LAK on r2SCAN geometries predicts that an In atom (bonded to 5 O; to 6 O without the defect; 3.50 Å from the defect) at an O vacancy (charge 0; the missing O was bonded to 2 In and 2 Zn; nearest metals Zn at 1.7 Å, In at 1.8 Å, In at 2.5 Å, Zn at 2.6 Å and Zn at 3.5 Å) in amorphous In-Ga-Zn oxide (In:Ga:Zn = 1:1:2) (remark: such values missed their lab check, which had only other elements; a learned potential made the glass) has a quadrupole coupling C_Q of ¹¹⁵In of 193 MHz.
r²SCAN predicts that an In atom (bonded to 6 O at 2.07 to 2.54 Å) in amorphous InGaZnO_x (In/Ga/Zn molar ratio 5/1/3) (undefected host, quenched structure no. 4) (remark: such values missed their lab check, which had only other elements; a learned potential made the glass; the sign means little, as η is near 1) has a quadrupole coupling C_Q of ¹¹⁵In of 212 MHz and a field-gradient asymmetry η of 0.97.